First-principles data

Th2O3Br2 [R-3m, no. 166]
functional: r²SCAN
density ρ: 7.63 g/cc
energy of cohesion: 6.60 eV per atom

BiTlF4 [P21/m, no. 11]
functional: r²SCAN+rVV10
density ρ: 8.53 g/cc
energy above the convex hull of competing phases: -14 meV/atom
energy of cohesion: 3.84 eV per atom

HfCuLiSe3 [Cmc21, no. 36]
functional: r²SCAN
density ρ: 6.28 g/cc
energy above the convex hull of competing phases: 24 meV/atom
energy of cohesion: 4.41 eV per atom

PbPdLi2 [F-43m, no. 216]
functional: r²SCAN
density ρ: 8.02 g/cc
energy above the convex hull of competing phases: -25 meV/atom
energy of cohesion: 2.98 eV per atom
density of states at the Fermi level: 0.33 per eV per atom

M-NbYO4
functional: r²SCAN
density ρ: 5.53 g/cc
energy above the convex hull of competing phases: -113 meV/atom
energy of cohesion: 7.12 eV per atom
measured: density 5.57 g/cm³ (β-fergusonite, calculated from cell)

CuSr2SiH2 [R3m, no. 160]
functional: r²SCAN
density ρ: 3.80 g/cc
energy above the convex hull of competing phases: 64 meV/atom
density of states at the Fermi level: 0.27 per eV per atom

BaTaO2N [Pmc21]
functional: r²SCAN
density ρ: 8.56 g/cc
energy above the convex hull of competing phases: 6 meV/atom
energy of cohesion: 6.75 eV per atom

Ni3TiP2 [Pmn21, no. 31]
functional: GGA-PBEsol
density ρ: 6.87 g/cc
density of states at the Fermi level: 0.76 per eV per atom

LaHI2 [P63/mmc, no. 194]
functional: r²SCAN+D4
density ρ: 5.36 g/cc
energy above the convex hull of competing phases: -77 meV/atom

Co2Y2I [P63/mmc, no. 194]
functional: r²SCAN+rVV10
density ρ: 6.03 g/cc
energy above the convex hull of competing phases: 13 meV/atom
energy of cohesion: 4.60 eV per atom
density of states at the Fermi level: 0.31 per eV per atom

Sn6Nb6Y [P6/mmm, no. 191]
functional: r²SCAN
density ρ: 8.11 g/cc
energy above the convex hull of competing phases: -21 meV/atom
energy of cohesion: 5.15 eV per atom
density of states at the Fermi level: 0.17 per eV per atom

CaHgO2 [R-3m]
functional: r²SCAN
density ρ: 6.56 g/cc
energy above the convex hull of competing phases: -110 meV/atom
energy of cohesion: 3.98 eV per atom